formula  space group  system  theory  shortest bond length of Fe at the dislocation core in the +1 charge state [Å]  Löwdin charge on Fe at the dislocation core in charge state +1 [e]  m_Hirshfeld(Fe) at the dislocation core, q = +1 [μB]  separation between the most favourable binding site and the centre of the dislocation core in charge state +1 [Å]  ΔV/V (Voronoi) of its most favorable site in the clean core (q = +1) [%]
Si  Fd-3m  Fe on an interstitial site at the Shockley partial with a 90° angle between Burgers vector and dislocation line, Burgers vector 1/6⟨112⟩, line along ⟨110⟩, glide plane (111), core structure: glide set, with the single-period reconstruction, one defect per 15.4 Å of line  DFT-r2SCAN  2.37  0.78  2.56  0.9  1.8